Calculations on a cobalt-for-zinc substitution in Ba2ZnO3 [C2/c] (1 in 4) with PBEsol+DMFT yield a maximum PM-phase persistent d-shell moment of 2.835 μ_B and a largest instantaneous d-electron local moment of 2.868 μ_B.

Calculations on FeAuSb4 [P2/m] with PBEsol+DMFT yield a maximum PM-phase persistent d-shell moment of 0.466 μ_B, a largest instantaneous d-electron local moment of 1.695 μ_B and a mass enhancement factor of 1.397.

Calculations on a cadmium-for-manganese substitution in YMnCo4 [F-43m] (1 in 4) with PBEsol+DMFT yield a maximum PM-phase persistent d-shell moment of 3.857 μ_B and a largest instantaneous d-electron local moment of 3.956 μ_B.

With PBEsol+DMFT, we obtain for AgCo4MnTe7Se [R3m] a maximum PM-phase persistent d-shell moment of 3.795 μ_B and a largest instantaneous d-electron local moment of 3.901 μ_B.

With PBEsol+DMFT, we obtain for Li substituting for Ni (next to 12 Ni) in Ni3Fe [P4/mmm] (1 in 24) a maximum PM-phase persistent d-shell moment of 2.294 μ_B and a largest instantaneous d-electron local moment of 2.621 μ_B.

Calculations on Tl2RuCl2Br4 (110) [C2/m] (5.7 Å film) with PBEsol+DMFT yield a maximum PM-phase persistent d-shell moment of 1.718 μ_B and a largest instantaneous d-electron local moment of 2.117 μ_B.

Calculations on Hf4VN4 (110) [I4/m] (14.6 Å film) with PBEsol+DMFT yield a maximum PM-phase persistent d-shell moment of 0.993 μ_B, a largest instantaneous d-electron local moment of 2.060 μ_B and a mass enhancement factor of 1.526.

With PBEsol+DMFT, we obtain for NbWS4 [P2/m] a maximum PM-phase persistent d-shell moment of 0.125 μ_B, a largest instantaneous d-electron local moment of 1.677 μ_B and a mass enhancement factor of 1.044.

Calculations on Co3NiAs3S5 [R3] with PBEsol+DMFT yield a maximum PM-phase persistent d-shell moment of 0.327 μ_B and a largest instantaneous d-electron local moment of 1.383 μ_B.

With PBEsol+DMFT, we obtain for Ni5O8 [R-3m] a maximum PM-phase persistent d-shell moment of 1.812 μ_B and a largest instantaneous d-electron local moment of 1.874 μ_B.

Calculations on K2RuCl4Br2 [I4/mmm] with PBEsol+DMFT yield a maximum PM-phase persistent d-shell moment of 1.751 μ_B and a largest instantaneous d-electron local moment of 2.137 μ_B.

Calculations on RhIn2 (101) [I4/mcm] (4.3 Å film) with PBEsol+DMFT yield a maximum PM-phase persistent d-shell moment of 0.044 μ_B and a largest instantaneous d-electron local moment of 1.133 μ_B.

Calculations on a carbon-for-nitrogen substitution in FeRhCo2N [P2/m] (1 in 6) with PBEsol+DMFT yield a maximum PM-phase persistent d-shell moment of 2.398 μ_B and a largest instantaneous d-electron local moment of 2.695 μ_B.

With PBEsol+DMFT, we obtain for a manganese-for-nickel substitution in MgNi2 [Fd-3m] (1 in 16) a maximum PM-phase persistent d-shell moment of 3.022 μ_B and a largest instantaneous d-electron local moment of 3.279 μ_B.

With PBEsol+DMFT, we obtain for V4N3 [I4/mmm] a maximum PM-phase persistent d-shell moment of 0.328 μ_B and a largest instantaneous d-electron local moment of 1.800 μ_B.

With PBEsol+DMFT, we obtain for a sheet of NiO2 [P63mc] (1 layer) a maximum PM-phase persistent d-shell moment of 0.000 μ_B and a largest instantaneous d-electron local moment of 1.190 μ_B.

With PBEsol+DMFT, we obtain for a neutral rhodium-on-vanadium antisite in Sc2VRh5B2 [P4/mbm] (40-atom cell) a maximum PM-phase persistent d-shell moment of 1.119 μ_B and a largest instantaneous d-electron local moment of 2.088 μ_B.

Calculations on the (10-10) surface of LaMn3Ge2 [P63/mmc] (7.0 Å film) with PBEsol+DMFT yield a maximum PM-phase persistent d-shell moment of 1.371 μ_B, a largest instantaneous d-electron local moment of 2.475 μ_B and a mass enhancement factor of 2.207.

Calculations on ScIr2Co [C2/m] with PBEsol+DMFT yield a maximum PM-phase persistent d-shell moment of 0.745 μ_B, a largest instantaneous d-electron local moment of 1.624 μ_B and a mass enhancement factor of 1.576.

Calculations on a germanium-for-bismuth substitution in MnBi2S4 [I41/amd] (1 in 8) with PBEsol+DMFT yield a maximum PM-phase persistent d-shell moment of 4.641 μ_B and a largest instantaneous d-electron local moment of 4.683 μ_B.

With PBEsol+DMFT, we obtain for CoPt3Ni2Cu2Al8 [I4mm] a maximum PM-phase persistent d-shell moment of 0.597 μ_B, a largest instantaneous d-electron local moment of 1.422 μ_B and a mass enhancement factor of 1.506.

With PBEsol+DMFT, we obtain for the (001) surface of CoNi [C2/m] (7.5 Å film) a maximum PM-phase persistent d-shell moment of 1.360 μ_B, a largest instantaneous d-electron local moment of 1.779 μ_B and a mass enhancement factor of 3.026.

With PBEsol+DMFT, we obtain for BaVN3 (100) [Cmcm] (4.2 Å film) a maximum PM-phase persistent d-shell moment of 0.164 μ_B and a largest instantaneous d-electron local moment of 1.695 μ_B.

With PBEsol+DMFT, we obtain for Pd8Au2Te [C2/m] a maximum PM-phase persistent d-shell moment of 0.029 μ_B, a largest instantaneous d-electron local moment of 0.667 μ_B and a mass enhancement factor of 1.070.

Calculations on FeCo2Pt3Ni2 (110) [P4mm] (3.8 Å film) with PBEsol+DMFT yield a maximum PM-phase persistent d-shell moment of 2.868 μ_B and a largest instantaneous d-electron local moment of 2.994 μ_B.

Calculations on monoclinic manganese metagermanate (001) (5.2 Å film) with PBEsol+DMFT (remark: not the ground state) yield a maximum PM-phase persistent d-shell moment of 4.854 μ_B and a largest instantaneous d-electron local moment of 4.869 μ_B.

Calculations on a neutral nickel vacancy defect in Fe3Ni [R-3m] (32-atom cell) with PBEsol+DMFT yield a maximum PM-phase persistent d-shell moment of 2.151 μ_B and a largest instantaneous d-electron local moment of 2.562 μ_B.

With PBEsol+DMFT, we obtain for a selenium-for-phosphorus substitution in MnFe4B2P [Fmmm] (1 in 4) a maximum PM-phase persistent d-shell moment of 1.792 μ_B and a largest instantaneous d-electron local moment of 2.503 μ_B.

Calculations on an antimony-for-germanium substitution (site 2 of 2) in Co2Ge3O8 [C2/m] (1 in 6) with PBEsol+DMFT yield a maximum PM-phase persistent d-shell moment of 2.918 μ_B and a largest instantaneous d-electron local moment of 2.935 μ_B.

Calculations on a 2D form of PVS4 [C2/m] (2 layers) with PBEsol+DMFT yield a maximum PM-phase persistent d-shell moment of 1.522 μ_B and a largest instantaneous d-electron local moment of 2.212 μ_B.

Calculations on Pt7Ni4 [P-1] with PBEsol+DMFT yield a maximum PM-phase persistent d-shell moment of 0.393 μ_B, a largest instantaneous d-electron local moment of 1.058 μ_B and a mass enhancement factor of 1.617.

With PBEsol+DMFT, we obtain for LaNi2GeN [C2/c] a maximum PM-phase persistent d-shell moment of 0.080 μ_B and a largest instantaneous d-electron local moment of 1.057 μ_B.